Computed values

freestanding (001)-oriented tetragonal ZrO2 (P42/nmc) thin film with a thickness of 4 cation layers, indices for (a, b, c) = (3.6, 3.6, 5.2) Å, 2 H2O(ads) per 26 Å² on each side / r2SCAN+rVV10 (remark: not checked against measurements; it may have no barrier to the lower form; only metastable) / mean bond length of H2O bound to 2 cations (at the surface): 2.50 Å / mean Bader charge of H2O bound to 2 cations (at the surface): -0.01 e